DFT results

YScAlN3 (P3m1, no. 156), uniaxial strain ε = -0.8% along [1-100]
functional: DFT-PBE
directional harmonic mean hole mass ⟨1/mh*⟩⁻¹: 0.430 mₑ
strain energy: 0.640 meV atom⁻¹
σ (uniaxial, tension positive): -2.138 GPa

CdZn2S3 (P3m1, no. 156), uniaxial ε_[1-100] = -3.6%, ε⊥ = 0
functional: RPBE
directional harmonic mean hole mass ⟨1/mh*⟩⁻¹: 0.560 mₑ

TlAlZr2O6 (Amm2, no. 38)
functional: DFT-PBEsol
remark: doubtful
directional harmonic mean hole mass ⟨1/mh*⟩⁻¹: 1.143 mₑ

jadeite (NaAlSi2O6), biaxially strained by +0.75% in the (001) plane
functional: mBJ
remark: doubtful
directional harmonic mean hole mass ⟨1/mh*⟩⁻¹: 3.528 mₑ

PbSnO2, ultrathin sheet, both in-plane lattice constants changed by +3.2%
functional: WC
directional harmonic mean hole mass ⟨1/mh*⟩⁻¹: 2.787 mₑ
strain energy: 13.94 meV atom⁻¹
mean in-plane stress (σxx + σyy)/2 (negative in compression): 1.692 N/m

ordered In0.5Ga0.5N (R-3m, no. 166)
functional: r²SCAN+rVV10
directional harmonic mean hole mass ⟨1/mh*⟩⁻¹: 0.602 mₑ
G_VRH: 112.2 GPa
isotropic Young's modulus in the Voigt–Reuss–Hill (VRH) scheme: 286.1 GPa
second-order elastic constant C11: 375.2 GPa
second-order elastic constant C12: 159.4 GPa

AlB3N4 (Imm2)
functional: GLLB-SC
remark: doubtful
directional harmonic mean hole mass ⟨1/mh*⟩⁻¹: 1.309 mₑ

33R-SiC (R3m), -0.8% uniaxial strain along [0001]
functional: DFT-r2SCAN
directional harmonic mean hole mass ⟨1/mh*⟩⁻¹: 0.610 mₑ
strain energy: 1.181 meV atom⁻¹
σ (uniaxial, tension positive): -4.603 GPa
measured: unstrained SiC (4H, P63mc): hole mass = 1 m_e (300 K)

ScAgS2 (R3m, no. 160)
functional: DFT-PBEsol
directional harmonic mean hole mass ⟨1/mh*⟩⁻¹: 0.423 mₑ

InGaScAlS6 (R3)
functional: WC
directional harmonic mean hole mass ⟨1/mh*⟩⁻¹: 1.074 mₑ

SnSb2Te4, sheet, +1.5% biaxial strain in its plane
functional: revPBE+D3
directional harmonic mean hole mass ⟨1/mh*⟩⁻¹: 0.536 mₑ

BC8 carbon, biaxially strained by +2.4% in the (110) plane
functional: rSCAN
directional harmonic mean hole mass ⟨1/mh*⟩⁻¹: 0.468 mₑ
measured: unstrained C (diamond, Fd-3m): hole mass = 1.1 m_e (300 K)

barium manganate(V) (Ba3Mn2O8) (R-3m, no. 166), uniaxial strain ε = +1.5% along [0001]
functional: WC
remark: doubtful
directional harmonic mean hole mass ⟨1/mh*⟩⁻¹: 2.454 mₑ

PbCaZr2O6 (R3m, no. 160)
functional: DFT-PBE
directional harmonic mean hole mass ⟨1/mh*⟩⁻¹: 1.652 mₑ

GaAl2P3 (P3m1), -1.6% biaxial strain in the (0001) plane
functional: PBEsol+D3
directional harmonic mean hole mass ⟨1/mh*⟩⁻¹: 0.296 mₑ

ScGe2SbSe5 (P3m1, no. 156)
functional: DFT (LDA)
directional harmonic mean hole mass ⟨1/mh*⟩⁻¹: 0.367 mₑ